Calculated properties

According to GFN1-xTB (tight binding), 39R-carborundum (ε_[0001] = +1.5%, uniaxial) has a calculated direct band gap of 2.934 eV. When unstrained SiC (cubic, F-43m) is measured, the smallest direct gap is 6.0 eV (300 K).
At the r2SCAN level, Ni<sub>3</sub>PtTi<sub>4</sub>Si<sub>4</sub> (Pm) ((001) biaxial strain, ε<sub>∥</sub> = +2.4%, ε<sub>⊥</sub> = 0) shows a mean nearest-neighbour distance of 2.439 Å, a min. Si–1NN distance of 2.297 Å and a longest Si bond length in the first coordination shell of 2.736 Å.
According to PET-OMat-S (machine-learned potential), RuFe3Si4 (R3) has a Voigt–Reuss–Hill shear modulus of 117.7 GPa, a VRH-averaged elastic modulus E of 297.4 GPa, an elastic stiffness coefficient c<sub>11</sub> of 367.2 GPa, an elastic stiffness coefficient c<sub>12</sub> of 128.0 GPa, an elastic stiffness coefficient c<sub>13</sub> of 122.5 GPa and an elastic stiffness coefficient c<sub>33</sub> of 402.4 GPa.
According to PBE, Ni<sub>3</sub>PdGe<sub>2</sub>Si<sub>2</sub> (Pm) (-1% biaxial strain parallel to (001)) has an a of 5.340 Å, a b lattice parameter of 3.411 Å, a c-axis length of 5.989 Å, a calculated density of 7.367 g cm⁻³, a mean nearest-neighbour distance of 2.346 Å and a min. Ge–1NN distance of 2.320 Å.
At the PBEsol level, L12 Pt<sub>3</sub>Ti (Pm-3m) shows an a of 3.898 Å, a calculated density of 17.75 g cm⁻³ and a mean nearest-neighbour distance of 2.756 Å. In experiments on Pt3Ti (Pm-3m), a = 3.898 Å (L1_2, 298 K).
At the r2SCAN level, MoTaS<sub>2</sub>Te<sub>2</sub> (P-6m2) shows a mean density of states in a window of roughly ±0.2 eV centred on E<sub>F</sub> of 0.575 states/eV per atom.
At the PBEsol level, Ta2NS (Amm2) (remark: doubtful: the result may have an error that comes from the set-up or the analysis) shows a mean first-shell distance at the N site of 2.185 Å.
According to PBEsol, In<sub>2</sub>CS (R3m) (+2% biaxial strain parallel to (0001)) has an a of 3.871 Å, a c-axis length of 19.61 Å, a calculated density of 5.358 g cm⁻³, a mean nearest-neighbour distance of 2.285 Å, a min. C–1NN distance of 2.155 Å and a longest C bond length in the first coordination shell of 2.269 Å.
According to PBEsol, AgZr<sub>2</sub>C (P6<sub>3</sub>/mmc) (+1% biaxial strain parallel to (0001)) has an a of 3.291 Å, a c-axis length of 14.51 Å, a calculated density of 7.374 g cm⁻³, a mean nearest-neighbour distance of 2.471 Å, a min. C–1NN distance of 2.284 Å and a longest C bond length in the first coordination shell of 2.284 Å.
At the PBE level, Sn<sub>6</sub>PrLu (P4/mmm) (+1.6% biaxial strain parallel to (001)) shows an a of 4.819 Å, a c-axis length of 9.181 Å, a calculated density of 8.008 g cm⁻³, a mean nearest-neighbour distance of 3.308 Å, a min. Sn–1NN distance of 3.288 Å and a longest Sn bond length in the first coordination shell of 3.407 Å.
According to PET-OMat-S (machine-learned potential), Sn<sub>2</sub>NiAu (P3m1) has a bulk elastic modulus of 89 GPa.
According to PBE, vanadium monoarsenide (Pnma) (in the FeAs lattice) has a calculated E<sub>g</sub> of 0.00 eV.
At the PW91 level, a two-dimensional (2D) nanosheet of molybdenum(IV) selenide (+3% equibiaxial in-plane strain) shows a calculated direct band gap of 1.291 eV.
At the PBEsol level, ordered CdS<sub>0.5</sub>Se<sub>0.5</sub> (P3m1) (in the Hg<sub>2</sub>SSe lattice) shows a bulk elastic modulus of 49 GPa.
According to optB88-vdW, MnFeCoIn (F-43m) has a calculated E<sub>g</sub> of 0.00 eV.
At the LDA level, Cd<sub>3</sub>Mn<sub>3</sub>O<sub>8</sub> (C2/m) shows a calculated E<sub>g</sub> of 0.00 eV.